DFT results

BLYP gives MgGa5O8 (F-43m) a density of states within about 0.4 eV of the Fermi energy of 0.087 states/eV per atom.
vdW-DF-cx predicts that Lu₃Ni₂O₆ (I4/mmm, #139) (in the La₃Ni₂O₆ lattice) has a density of states within about 0.4 eV of the Fermi energy of 0.345 states/eV per atom.
SG4 gives V2Pd (C2/m) a density of states within about 0.4 eV of the Fermi energy of 1.034 states/eV per atom.
TM predicts that Pd2ZnAl (Fm-3m) has a density of states within about 0.4 eV of the Fermi energy of 0.380 states/eV per atom.
DFT (LDA) predicts that Ti3Pb (Cmcm) has a density of states within about 0.4 eV of the Fermi energy of 1.288 states/eV per atom.
DFT (r2SCAN) predicts that Ba3Ti2S6 (I4/mmm) (+1% biaxial strain in the (001) plane, other dimensions held) has a density of states within about 0.4 eV of the Fermi energy of 0.551 states/eV per atom, a spin polarization around the Fermi energy of 72.95 % and a maximum local spin moment of 0.655 Bohr magnetons.
SG4 predicts that Sn₅Si₇ (Cm, #8) (at a pressure of 3 GPa) has a density of states within about 0.4 eV of the Fermi energy of 0.161 states/eV per atom.
rVV10 gives Hf₄ZrS₉Te (P3m1, #156) a density of states within about 0.4 eV of the Fermi energy of 0.203 states/eV per atom.
rVV10 predicts that SnPt₄S₃Se₇ (P3m1, #156) has a density of states within about 0.4 eV of the Fermi energy of 0.244 states/eV per atom, a Hill-averaged shear modulus GH of 26.78 GPa, an E_Hill of 68.07 GPa, a C11 of 150.8 GPa, a C12 of 49.87 GPa and a C13 of 30.43 GPa.
DFT (PBEsol) gives Ru₃Zn₂Si (P2/m, #10) a density of states within about 0.4 eV of the Fermi energy of 0.925 states/eV per atom.
rVV10 gives ordered TiTe₂.₅S₀.₅ (Pm, #6) a density of states within about 0.4 eV of the Fermi energy of 0.366 states/eV per atom, a maximum zone-centre vibrational frequency of the computational cell of 312.7 1/cm and an enthalpy of mixing ΔH_mix from the P21/m end members TiS₃ and TiTe₃ of 23.13 meV per atom.
DFT (LDA) predicts that Ta4Te5Se3 (Cm) has a density of states within about 0.4 eV of the Fermi energy of 0.544 states/eV per atom.
TM predicts that ScInTe2 (Cm) has a density of states within about 0.4 eV of the Fermi energy of 0.258 states/eV per atom.
HISS predicts that V₃PdCu (Fmm2, #42) has a density of states within about 0.4 eV of the Fermi energy of 0.532 states/eV per atom.
N12 gives Ti₄MoWAl₆ (C2/m, #12) a density of states within about 0.4 eV of the Fermi energy of 0.626 states/eV per atom, a Hill-averaged shear modulus GH of 57.94 GPa, an E_Hill of 151.8 GPa, an enthalpy of mixing ΔH_mix from the Cmmm end members Ti₂MoAl₃ and Ti₂WAl₃ of 0.324 meV per atom, a Poisson's ratio νH in the Hill approximation of 0.310 and a polycrystalline longitudinal elastic wave velocity vl of 6.098 km/s.
BLYP gives CuAgAl₂O₄ (I4̄, #82) a density of states within about 0.4 eV of the Fermi energy of 0.553 states/eV per atom.
optPBE-vdW gives NbSn2PtSe8 (P2/m) a density of states within about 0.4 eV of the Fermi energy of 0.384 states/eV per atom.
HSEsol gives ordered VMo₀.₇₅W₀.₂₅ (Fmmm, #69) a density of states within about 0.4 eV of the Fermi energy of 0.722 states/eV per atom, a maximum zone-centre vibrational frequency of the computational cell of 319.3 1/cm and an enthalpy of mixing ΔH_mix from the Cmmm end members VMo and VW of 1.221 meV per atom.
hybrid DFT (HSE06) gives NiPt₂Fe (P4/mmm, #123) a density of states within about 0.4 eV of the Fermi energy of 0.306 states/eV per atom, a spin polarization around the Fermi energy of -44.48 % and a maximum local spin moment of 3.745 Bohr magnetons.
mBEEF predicts that Hf₃Ta₃Sn₂ (R32, #155) has a density of states within about 0.4 eV of the Fermi energy of 1.054 states/eV per atom and an enthalpy of mixing ΔH_mix from the Pm3̄n end members Hf₃Sn and Ta₃Sn of 44.62 meV per atom.
r2SCAN+D3(BJ)-ATM predicts that Nb₅Mo₃C₄ (Cm, #8) has a density of states within about 0.4 eV of the Fermi energy of 0.416 states/eV per atom and an enthalpy of mixing ΔH_mix from the P3̄m1 end members Mo₂C and Nb₂C of -23.53 meV per atom.
r2SCAN+rVV10 gives NiMn (Pmmn, #59) a density of states within about 0.4 eV of the Fermi energy of 1.389 states/eV per atom.
DFT (LDA) predicts that WNb (P2₁/m, #11) has a density of states within about 0.4 eV of the Fermi energy of 0.715 states/eV per atom.
GAM gives ZrTa₃Si₄Te₄ (I4mm, #107) (under biaxial strain of -1.2% in the (001) plane) a density of states within about 0.4 eV of the Fermi energy of 0.389 states/eV per atom.
SOGGA gives SrInO₃ (Pm3̄m, #221) a density of states within about 0.4 eV of the Fermi energy of 0.736 states/eV per atom and a maximum zone-centre vibrational frequency of the computational cell of 707.0 1/cm.
DFT (r2SCAN) gives B2 MgSc a density of states within about 0.4 eV of the Fermi energy of 0.998 states/eV per atom.
DFT (PBEsol) predicts that Mg₆Ga₃Si₂Ge (C2, #5) (under biaxial strain of -1.6% in the (001) plane) has a density of states within about 0.4 eV of the Fermi energy of 0.224 states/eV per atom, a total energy per atom referenced to zero strain of 4.277 meV per atom and a mean biaxial stress (tension positive) of -2.297 GPa.
DFT (PBEsol) predicts that LaCoGe (P4/nmm, #129) (remark: doubtful: it relaxed to a cell whose proportions differ from the given one's by over 8%) has a density of states within about 0.4 eV of the Fermi energy of 0.775 states/eV per atom, a spin polarization around the Fermi energy of 12.30 % and a maximum local spin moment of 0.437 Bohr magnetons.
PBEsol+SOC predicts that Pr₂Co₃CuB₄ (C222, #21) has a density of states within about 0.4 eV of the Fermi energy of 1.507 states/eV per atom, a maximum local spin moment of 1.800 Bohr magnetons and a max. abs. orbital moment on a single atom of 1.573 Bohr magnetons.
DFT (r2SCAN) gives FeIr2 (P-3m1) a density of states within about 0.4 eV of the Fermi energy of 0.909 states/eV per atom, a spin polarization around the Fermi energy of -6.26 % and a maximum local spin moment of 3.042 Bohr magnetons.
DFT (r2SCAN) gives ZrAu4 (I4/m) a density of states within about 0.4 eV of the Fermi energy of 0.403 states/eV per atom and a maximum zone-centre vibrational frequency of the computational cell of 181.4 1/cm.
PBEsol+D3 gives Mg₂AgZnHg₂ (C2/m, #12) a density of states within about 0.4 eV of the Fermi energy of 0.285 states/eV per atom.